[r²SCAN] (010) Ag5Cu4 surface [Fmmm], 8.1 Å film: work function φ = 4.29 eV
[PBEsol+D3(BJ)] (010) MgBe2S3 surface [Cc], 16.4 Å film (remark: doubtful: it includes the strain energy of another functional's geometry): surface formation energy = 0.92 J m⁻²
[BEEF-vdW] ZrNi2Si [P6_3/mmc]: density of electronic states g(E) within roughly 0.2 eV on either side of the Fermi level = 0.726 states/eV per atom
[B3LYP] InGa2P2Sb [Cm], point defect v_Ga× (next to 2 P and 2 Sb), 36-atom cell: calculated largest gap near EF = 0.343 eV, cell spin magnetic moment = 1 μ_B, maximum local spin moment = 0.218 μ_B
[HSE06] Ir2NiO6 [P42/mnm]: magnetic moment per atom = 0.22 μB/atom
[HSE06] (10-10) CoSn8 surface [P-62m], 6.9 Å film: calculated bandgap energy = 0.00 eV
[PET-OMat-S (machine-learned potential)] Mo8Rh4Al3Ni [I4/mmm]: V/N = 14.8 Å^3/atom
[GGA-PBEsol] Y8P3S4 [C2/m], point defect v_P× (site 1 of 2), 30-atom cell: density of electronic states g(E) within roughly 0.4 eV on either side of the Fermi level = 0.410 states/eV per atom
[HSEsol] HfVS2Te2 [P2/m], free-standing 2D crystal, 1 layer: maximum local spin moment = 1.709 μ_B
[HSE06] rutile GeO2 [P42/mnm], Li substituting for Ge, 1 in 8: calculated largest gap near EF = 2.149 eV, calculated E_LUMO − E_HOMO = 0.000 eV, cell spin magnetic moment = 3 μ_B, maximum local spin moment = 0.567 μ_B; vs measured: undoped GeO2 (rutile, P42/mnm): band gap = 4.68 eV
[GGA-PBEsol] (010) MgZn3SSe3 surface [Cm], 8.0 Å film: conduction band minimum below the vacuum level = 3.65 eV
[GGA-PBEsol] AgZn2MnS4 [I-42m], point defect Sb_S, 1 in 16: density of electronic states g(E) within roughly 0.4 eV on either side of the Fermi level = 0.288 states/eV per atom, spin polarisation of the electronic states near the Fermi level = 79.46 %, cell spin magnetic moment = 15 μ_B, maximum local spin moment = 3.675 μ_B
[PET-OMAD-S (machine-learned potential)] BaCu3InS4 [Ama2], point defect Ga_In, 1 in 4: substitutional energy = -0.41 eV
[HISS] Hf5S7Se3, point defect Br_S (site 6 of 7) in a sheet, 1 in 14 (remark: doubtful): work function φ = 4.70 eV
[r²SCAN] Hf5Ge3 [P63/mcm], Zr substituting for Hf (15-fold site), 1 in 20: lattice constant a = 7.961 Å, lattice constant c = 5.539 Å, average distance from the dopant site to its 15 nearest neighbors = 3.221 Å, ΔV_atom/V_atom = 0.236 %
[HSE06] MgCdSeTe [Cc], (010) surface, 13.2 Å film: calculated bandgap energy = 2.68 eV
[MS0] plutonium(III) chloride (PuCl3) [P6_3/m]: maximum local spin moment = 5.031 μ_B
[AM05] elemental ruthenium (Ru) [R-3m], (11-20) face, 5.4 Å film: work function φ = 4.22 eV; vs measured: Ru (P63/mmc): work function = 4.6 eV (polycrystal)
[HSE06] Nb4Mo5 [P-3m1], Ti substituting for Nb (next to 8 Mo and 6 Nb), 1 in 16: density of electronic states g(E) within roughly 0.4 eV on either side of the Fermi level = 0.500 states/eV per atom
[SOGGA] KCoCl3, (10-10) film, about 12 Å thick (on the ordered crystal's own axes), with Cs for the outermost K: work function φ = 4.10 eV
[HSE06] NaCl-type lutetium monosulfide, point defect Cl_S, 12.5% Cl (remark: doubtful: the k-mesh, or the interpolation on it, may be too coarse): density of electronic states g(E) within roughly 0.4 eV on either side of the Fermi level = 0.357 states/eV per atom
[HSE06] Ti2IrGe2 [C2/m], Sb substituting for Ge (4-fold site), 1 in 12: density of electronic states g(E) within roughly 0.4 eV on either side of the Fermi level = 0.415 states/eV per atom
[BEEF-vdW] Mg8SiGe3 [Pm-3m], point defect Bi_Ge, 1 in 6: substitutional energy = 0.81 eV
[r²SCAN] Hf4GeC2P [P-6m2], B substituting for C, 1 in 8: substitutional energy = 0.87 eV